Computed values

Within PBEsol+DMFT, tetragonal F4Tl2V in I4/mmm (-2% biaxial strain in the (110) plane) is found to have a largest lasting magnetic moment of any d shell in the paramagnetic regime of 2.956 Bohr magnetons and a max. d-shell μ_inst of 2.998 Bohr magnetons.